Simulation summary

optB88-vdW gives VMoB2 (space group Pmc2_1, No. 26) (remark: doubtful: it includes the strain energy of another functional's geometry) an energy of mixing from VB and MoB in the Pnma structure of -21.27 meV/atom.